Compound, Space group, Theory, Calculated band gap [eV]
Cd4BeS5, "I-4, #82", GW (G₀W₀@r²SCAN), 2.91
RbScSnI6, P312, HSE06, 2.91